formula	system	theory	remark	ΔQ relative to Ir self-diffusion (ΔE$_m$ − E$_b$, vacancy mechanism, E$_b$ > 0 for attraction) [eV]
Mo on Ir's site in amorphous Ir45Ta55	mean over sites	PBEsol on r²SCAN geometries	the same calculation in r2SCAN missed its lab check; a learned potential made the glass; some hops end in hardly any well; only 2 sites gave a value; sites were chosen for an easy hop of the host's atom	-0.16